Simulation summary

| crystal | space group | case | theory | ⁷Li principal hyperfine coupling constant of smallest magnitude [MHz] | intermediate-magnitude principal component of the ⁷Li HFC tensor [MHz] | A(⁷Li) principal value (largest in magnitude) [MHz] |
|---|---|---|---|---|---|---|
| wurtzite GaN | P6₃mc | defect pair of a Li-on-Ga substitution and an Al-on-Ga substitution, charge 0, spin 1, about C1 symmetry, nucleus: Li with 4 N at 1.92 to 2.32 Å, part of the defect, 2.27 Å from the atom with the most spin | hybrid DFT (HSE06) | -4.74 | -5.67 | -9.61 |